Formula  Case  Method  B-O WBO (bond to leaving group)  Central B atomic charge (IAO) [e]  IAO charge on the leaving O [e]  Wiberg bond index of the forming B–F bond
first transition state in the aqueous cleavage of the B-O bond of B(OH)2-OSi(OH)3 (a cluster model of borosilicate glass) by HF2⁻  no further explicit waters, etchant at 1 mol/L, associative path; at this point: B-F forms and H transfer  ωB97M-V/SMD//B3LYP-D4  0.85  0.94  -0.91  0.30